Compound, Case, Functional, Remark, net spin magnetic moment in charge state +3 [Bohr magnetons], "Shortest N···N separation across the vacancy, charge state +3 [Å]"
Ga vacancy near the interface of SiO2 on the polar faces of GaN, "GaN (0001) Ga-face against SiO2, interface 1, 0.6 Å into GaN, site bonded to 3 N + 1 O", hybrid DFT (HSE06), one site in one model, 0.00, 1.09